First-principles data

With GGA-PBEsol, we obtain for the band of the rock of CH2 bonded to C and Si (mixed with the rock of CH2 bonded to two C; one mode per cell) at the reacting site after the step O-H* + O-Si(nPr)Cl2* → (O)2Si(nPr)Cl* + HCl (earlier: Si(nPr)Cl3 binds at O-H and loses Cl as HCl) on amorphous SiO$_2$ slab bearing 4.1 OH per square nanometer of surface (1.5 nm² cell) (remark: not checked against measurements; one small patch, and a learned potential made the glass; the product may have lower forms; less sure, as it couples to atoms that were held; rough, from few k-points) an IR band intensity per simulation cell (sum over both field directions parallel to the surface) of 140 km/mol.